Calculations on Ca-site Zr in InCu₄Ca (space group No. 216) (1 in 4) with hybrid DFT (HSE06) yield a ΔE_sub of -0.17 eV.
Calculations on the (110) surface of Hf2CN (space group P4/nmm) (6.8 Å film) with MACE-MPA-0 (machine-learned potential) yield a surface energy of 1.77 J m-2.
With hybrid DFT (HSE06), we obtain for a (112̄0) slab of Cd₂Mg₂S₃Te (space group No. 160) (8.4 Å film) a calculated bandgap energy of 2.61 eV.
Calculations on Ni₅LiCs₄S₈ (space group No. 1) (middle pair) with hybrid DFT (HSE06) yield a calculated E_LUMO − E_HOMO of 1.375 eV, a net μ_spin per cell of 2 μB and a maximum site-projected spin moment of 0.904 μB.
With DFT (PBEsol), we obtain for a (10-10) film of Mg3Y3Zn2Al (about 13 Å thick (on the ordered crystal's own axes), with La for the outermost Y) an electronic DOS in a window of about ±0.2 eV centered on the Fermi energy of 0.654 states/eV per atom.
With MS1, we obtain for a neutral vacancy on the F sublattice (next to 1 Li) in HfCaLi₂F₈ (space group No. 82) (24-atom cell) a net μ_spin per cell of 1 μB.
With v2-sregTM, we obtain for InGa₃Sb₂Bi₂ (space group No. 5) an electronic DOS in a window of about ±0.4 eV centered on the Fermi energy of 0.061 states/eV per atom.
Calculations on In-site Al (site 1 of 4) in GaIn₄P₂Sb₃ (space group No. 1) (1 in 16) with hybrid DFT (HSE06) (remark: doubtful: it includes the strain energy of another functional's geometry) yield a ΔE_sub of -0.36 eV.